First-principles data

BiLa4Sb2Te (space group #10); r2SCAN+rVV10; interband ε2 (3 eV): 10; interband ε2 (5 eV): 10
NaLi2RhCl6 (space group R3); r2SCAN shifted to the HSE06 gap; refractive index at 589 nm (across c): 1.94; refractive index at 589 nm (along c): 1.95
Cu3Ag (space group P-1); r²SCAN; states at the Fermi level per eV per atom of its element (Cu 3d): 0.092; states at the Fermi level per eV per atom of its element (Ag 4d): 0.050
Al3Mg4 (space group #191); r²SCAN; mean Bader charge (Al): -1.30 e